r2SCAN0 run on AlGeO3 (C2/m) finished: formation enthalpy = -2.52 eV/atom
r2SCAN+U run on NiCuSr₂O₄ (Amm2) finished: formation enthalpy = -2.01 eV/atom
PBEsol run on Tl₂La (P6₃/mmc) finished: formation enthalpy = -0.38 eV/atom
vdW-DF3-opt2 run on Ba3Pt4Al2 (P-62m) finished: formation enthalpy = -0.80 eV/atom
SCAN run on Ir₃LaBaGe₅ (P4mm) finished: formation enthalpy = -0.75 eV/atom
r²SCAN run on GeSi₂N₄ (Cc) finished: formation enthalpy = -0.89 eV/atom
r²SCAN run on Zn₂Mg₃Sr (P6/mmm) finished: formation enthalpy = -0.13 eV/atom
r²SCAN run on CaC₆ (P6₃/mmc) finished: formation enthalpy = -0.07 eV/atom
HSE06+D3 run on cesium superoxide (Immm) finished: formation enthalpy = -0.94 eV/atom; vs expt.: CsO2 (I4/mmm): formation enthalpy -286 kJ/mol, or -0.988 eV/atom (298 K)
r2SCAN+U run on V₂GdO₄ (Fddd) finished: formation enthalpy = -2.87 eV/atom
r²SCAN run on Sr4HgSi (Pmc21) finished: formation enthalpy = -0.40 eV/atom
r²SCAN run on AgGeSbSe₃ (Cc) finished: formation enthalpy = -0.22 eV/atom
r²SCAN run on cerium oxyselenide (P-3m1) finished: formation enthalpy = -3.32 eV/atom
r²SCAN run on Zr₂MgH₆ (P-3m1) finished: formation enthalpy = -0.51 eV/atom
r²SCAN run on KGeTaO₅ (Pna2₁) finished: formation enthalpy = -2.52 eV/atom
r²SCAN run on LaBaO₂ (I4₁/amd) finished: formation enthalpy = -2.87 eV/atom